Calculated properties

Q: What does r²SCAN+rVV10 give for a vacuum-separated Hf₀.₅Zr₀.₅O₂ (011) slab containing 8 cation layers and constructed from the monoclinic structure (space group P21/c) (Hf and Zr in alternate planes, with 4 H2O taken up on each face per 38 Å² cell) (remark: not checked against measurements; some molecules are loosely bound and turn easily; sensitive to the arrangement of H)?
A: The mean cation Bader charge QB in cation layer 1 from the higher-vacuum-level side is 2.69 e, the mean cation Bader charge QB in cation layer 2 from the higher-vacuum-level side is 2.67 e, the mean cation Bader charge QB in cation layer 3 from the higher-vacuum-level side is 2.66 e, the mean cation Bader charge QB in cation layer 4 from the higher-vacuum-level side is 2.66 e, the mean cation Bader charge QB in cation layer 5 from the higher-vacuum-level side is 2.66 e and the mean cation Bader charge QB in cation layer 6 from the higher-vacuum-level side is 2.66 e.

Task: estimate the r²SCAN+rVV10 result for a free-standing (001) slab of polar orthorhombic (Pca21) HfO₂ with 6 cation layers (polar axis c, with 1 × (NH2⁻ added on the positive face and H⁺ added on the negative face) per 26 Å² cell) (remark: not checked against measurements).
Answer: average cation Bader charge in cation layer 1 (counted from the positive polar surface) 2.60 e, average cation Bader charge in cation layer 2 (counted from the positive polar surface) 2.66 e, average cation Bader charge in cation layer 3 (counted from the positive polar surface) 2.66 e, average cation Bader charge in cation layer 4 (counted from the positive polar surface) 2.66 e, average cation Bader charge in cation layer 5 (counted from the positive polar surface) 2.66 e and average cation Bader charge in cation layer 6 (counted from the positive polar surface) 2.62 e

Q: What does r²SCAN+rVV10 give for a free-standing (011) slab of polar orthorhombic (Pca21) ZrO₂ with 8 cation layers (polar axis c, 1×2 cell, with 3 × (F⁻ added on the positive face and O replaced by F on the negative face) per 76 Å² cell) (remark: not checked against measurements; it may have no barrier to the lower form; only metastable)?
A: The average cation Bader charge in cation layer 1 (counted from the positive polar surface) is 2.65 e, the average cation Bader charge in cation layer 2 (counted from the positive polar surface) is 2.68 e, the average cation Bader charge in cation layer 3 (counted from the positive polar surface) is 2.67 e, the average cation Bader charge in cation layer 4 (counted from the positive polar surface) is 2.68 e, the average cation Bader charge in cation layer 5 (counted from the positive polar surface) is 2.68 e and the average cation Bader charge in cation layer 6 (counted from the positive polar surface) is 2.67 e.

Q: What does r²SCAN+rVV10 give for a free-standing (110) film of 4 cation layers cut from α-PbO2-type (Pbcn) TiO2 (indexed on a 4.5 × 5.5 × 4.9 Å cell, bare) (remark: not checked against measurements)?
A: The mean cation q_Bader (cation layer 1 from the surface, two-face average) is 2.30 e and the mean cation q_Bader (cation layer 2 from the surface, two-face average) is 2.35 e.